Simulation summary

- ordered Hf₀.₅Zr₀.₅O₂ (space group Pc), vacancy–yttrium defect pair (VO–YHf), polar orthorhombic phase, Hf and Zr in alternate (001) planes, charge 0, spin 1/2, on the O site with 2 Hf and 1 Zr at a mean 2.11 Å, about C1 symmetry, nucleus: Hf with 6 O at 2.02 to 2.22 Å, 3.6 Å from the atom with the most spin: hybrid DFT (HSE06) (remark: the isotropic part lacks core polarization) smallest-magnitude principal value of the ¹⁷⁷Hf hyperfine tensor 45.1 MHz, principal component of A(¹⁷⁷Hf) with the second-largest magnitude 47.3 MHz, hafnium-177 hyperfine interaction tensor eigenvalue farthest from zero 69.9 MHz
- monoclinic hafnia (space group P2₁/c), tin–niobium defect pair (SnHf–NbHf), charge 0, spin 1/2, about C1 symmetry, nucleus: Hf with 7 O at 2.05 to 2.26 Å, 4.04 Å from the atom with the most spin: hybrid DFT (HSE06) (remark: hardly checked against measurements for such a metal; the isotropic part lacks core polarization) smallest-magnitude principal value of the ¹⁷⁷Hf hyperfine tensor 4.62 MHz, principal component of A(¹⁷⁷Hf) with the second-largest magnitude 4.77 MHz, hafnium-177 hyperfine interaction tensor eigenvalue farthest from zero 6.28 MHz